tetragonal Ag$_2$BeSnS$_4$ (space group I$\bar{4}$), conduction electrons
functional: HSE06 + SOC
largest ratio of power factor to scattering time at room temperature: 1.9 ×10¹⁰ W/(m K² s)
largest ratio of power factor to scattering time at 600 K: 5.3 ×10¹⁰ W/(m K² s)
largest ratio of power factor to scattering time at 900 K: 12 ×10¹⁰ W/(m K² s)

chalcopyrite silver selenogallate, positive charge carriers (holes)
functional: r2SCAN + SOC
remark: The undoped crystal's own electrons and holes change the coefficient by 10 μV/K or more up to 10¹⁸ per cm³ at 900 K, and the second set's often at heavier doping and lower temperature too. Those values hang on the gap, and on giving electrons and holes the same relaxation time. r2SCAN usually makes a gap too narrow. HSE06 gives these bands a gap of 1.37 eV
largest ratio of power factor to scattering time at room temperature: 10 ×10¹⁰ W/(m K² s)
largest ratio of power factor to scattering time at 600 K: 29 ×10¹⁰ W/(m K² s)
largest ratio of power factor to scattering time at 900 K: 44 ×10¹⁰ W/(m K² s)

monoclinic KNaTiO$_3$ (space group C2/c), positive charge carriers (holes)
functional: r2SCAN + SOC
largest ratio of power factor to scattering time at room temperature: 9.1 ×10¹⁰ W/(m K² s)
largest ratio of power factor to scattering time at 600 K: 22 ×10¹⁰ W/(m K² s)
largest ratio of power factor to scattering time at 900 K: 31 ×10¹⁰ W/(m K² s)

triclinic AgIn$_3$Se$_5$ (space group P1), positive charge carriers (holes)
functional: r2SCAN + SOC
remark: The undoped crystal's own electrons and holes change the coefficient by 10 μV/K or more up to 10¹⁸ per cm³ at 900 K, and the second set's often at heavier doping and lower temperature too. Those values hang on the gap, and on giving electrons and holes the same relaxation time. r2SCAN usually makes a gap too narrow. HSE06 gives these bands a gap of 1.28 eV
largest ratio of power factor to scattering time at room temperature: 9.0 ×10¹⁰ W/(m K² s)
largest ratio of power factor to scattering time at 600 K: 24 ×10¹⁰ W/(m K² s)
largest ratio of power factor to scattering time at 900 K: 34 ×10¹⁰ W/(m K² s)